At the HSE06 hybrid DFT level, a (110)-oriented AgCuAu₂Sn₂ surface [Cmme] (t_film = 10.6 Å) (remark: doubtful: it includes the strain energy of another functional's geometry) shows a surface energy of 0.64 J/m².
According to r2SCAN meta-GGA, a (010)-oriented Ir₂MnTe₆ surface [C2/m] (t_film = 4.0 Å) has a surface energy of 0.58 J/m².
At the WC level, a (010)-oriented Sr₃SSe₂ surface [Immm] (t_film = 6.1 Å) shows a surface energy of 0.44 J/m².
According to HSE06 hybrid DFT, a (101̄0)-oriented MnSn surface [P6/mmm] (t_film = 12.3 Å) (remark: doubtful: it includes the strain energy of another functional's geometry) has a surface energy of 0.49 J/m².
At the PET-OMat-S (machine-learned potential) level, a (001)-oriented orthorhombic yttrium orthoferrite surface (t_film = 7.7 Å) shows a surface energy of 1.24 J/m².
According to mBEEF, the (100) surface of WMo2Al8 [C2/m] (13.5 Å film) (remark: doubtful: it includes the strain energy of another functional's geometry) has a surface energy of 2.43 J/m².
According to DFT-LDA, a (100)-oriented YCo₂Ge₂ surface [P4/nmm] (t_film = 6.0 Å) (remark: doubtful: it includes the strain energy of another functional's geometry) has a surface energy of 1.79 J/m².
According to r2SCAN meta-GGA, a (010)-oriented Au₄AgSn surface [C2/m] (t_film = 13.2 Å) has a surface energy of 0.97 J/m².
At the r2SCAN meta-GGA level, a (101)-oriented PdAg₄Zn₅ surface [P4/mmm] (t_film = 6.0 Å) shows a surface energy of 1.18 J/m².
According to vdW-DF2, the (001) facet of BiO₂ (bismuth tetroxide) [C2/c] (t_film = 14.6 Å) (remark: doubtful: it includes the strain energy of another functional's geometry) has a surface energy of 1.01 J/m².
According to HSE06 hybrid DFT, a (0001)-oriented Ti₂Pt₃Zn₂ surface [R3̄m] (t_film = 6.6 Å) (remark: doubtful: it includes the strain energy of another functional's geometry) has a surface energy of 0.94 J/m².
At the DFT-LDA level, a (112̄0)-oriented BaCuSi surface [P6̄m2] (t_film = 8.2 Å) (remark: doubtful: it includes the strain energy of another functional's geometry) shows a surface energy of 0.90 J/m².